Calculated properties

[GGA-PBEsol] Ti3Pd4 (001) surface (No. 139), thickness t = 10.2 Å: E_vac − E_F = 3.6 eV
[HSE12] La2Au6Al (P-3m1), (11-20) surface, 12.5 Å film: E_vac − E_F = 4.2 eV
[HSE12s] La2NiSn4 (110) surface (No. 38), thickness t = 6.4 Å: E_vac − E_F = 3.8 eV
[HSE12s] Ba3Sr (Cmcm), (001) surface, 13.7 Å film: E_vac − E_F = 2.4 eV
[r²SCAN] FeCo5Pd (11-20) surface (No. 160), thickness t = 3.8 Å: E_vac − E_F = 4.3 eV
[GGA-PBEsol] MgIn2 (10-10) surface (No. 189), thickness t = 19.4 Å: E_vac − E_F = 3.7 eV
[vdW-DF-C09] Y2CoAl4Ge2 (I4/mmm), (101) surface, 8.0 Å film: E_vac − E_F = 3.7 eV
[vdW-DF-cx] Sc5Ir4In (P4/mmm), (101) surface, 9.2 Å film: E_vac − E_F = 3.0 eV
[rev-vdW-DF2] PdZn5 (Amm2), (110) surface, 7.0 Å film: E_vac − E_F = 4.7 eV
[GGA-PBEsol] Sc5SiSe4, film with its surfaces parallel to the (100) planes, film thickness ~9 Å, {310}-oriented with respect to the parent cubic axes: E_vac − E_F = 3.2 eV
[HSE06] Ru2CoNi2Al5 (110) surface (No. 123), thickness t = 6.2 Å: E_vac − E_F = 4.9 eV
[r²SCAN] TaRh2 (100) surface (No. 65), thickness t = 7.8 Å: E_vac − E_F = 4.6 eV
[r²SCAN] CrIr (110) surface (No. 123), thickness t = 16.8 Å (remark: doubtful: the run may have ended in a false, metastable or unconverged electronic or spin state): E_vac − E_F = 4.9 eV
[r²SCAN] TiNb2Si6 (001) surface (No. 21), thickness t = 6.6 Å: E_vac − E_F = 4.0 eV
[HISS] PtV2Se6 (No. 12), two-dimensional structure, 2 monolayers (remark: doubtful: this k-mesh is coarse for a metal): E_vac − E_F = 6.2 eV
[r2SCAN+D3(BJ)-ATM] Ti5TaIn4 (101) surface (No. 123), thickness t = 11.7 Å: E_vac − E_F = 3.8 eV
[LDA] LaCoPO (P4/nmm), (100) surface, 5.8 Å film: E_vac − E_F = 3.7 eV
[GGA-PBEsol] Zr3CoGe2 (100) surface (No. 62), thickness t = 16.0 Å: E_vac − E_F = 4.1 eV
[r²SCAN] rock-salt yttrium antimonide (001) surface (No. 225), thickness t = 15.3 Å: E_vac − E_F = 4.1 eV
[HSE06] Ba3Sr2In4 (P-3m1), (10-11) surface, 13.8 Å film: E_vac − E_F = 2.3 eV
[HSE06] Mg2HfGa5 (100) surface (No. 139), thickness t = 8.0 Å: E_vac − E_F = 4.1 eV
[HSEsol] Sr2PdAuIn4 (Amm2), (010) surface, 11.4 Å film: E_vac − E_F = 3.6 eV
[GGA-PBEsol] Ti6CoSe2 (10-10) surface (No. 189), thickness t = 11.9 Å: E_vac − E_F = 3.7 eV
[v2-sregTM] Pt7Ag5 (001) surface (No. 12), thickness t = 20.6 Å: E_vac − E_F = 5.3 eV
[r²SCAN] Ta5Mo4Ni (P4/mmm), (110) surface, 4.5 Å film: E_vac − E_F = 4.6 eV
[r²SCAN] Ag6Al (R-3), (0001) surface, 9.3 Å film: E_vac − E_F = 4.5 eV
[GGA-PBEsol] Sc5Ni4Zn (101) surface (No. 123), thickness t = 12.4 Å: E_vac − E_F = 3.8 eV
[r²SCAN] GdSi (Pnma), (010) surface, 3.8 Å film: E_vac − E_F = 3.1 eV
[GGA-PBEsol] Mg2Ir3Sb (10-10) surface (No. 164), thickness t = 11.5 Å: E_vac − E_F = 4.2 eV
[LDA] Cu6Zn (10-11) surface (No. 148), thickness t = 4.2 Å: E_vac − E_F = 4.6 eV
[GGA-PBEsol] NbNiAs, (100) film, about 9 Å thick, with P for the outermost As: E_vac − E_F = 4.9 eV
[HSE03] kotulskite (palladium monotelluride), (10-10) face, thickness t = 3.6 Å: E_vac − E_F = 4.9 eV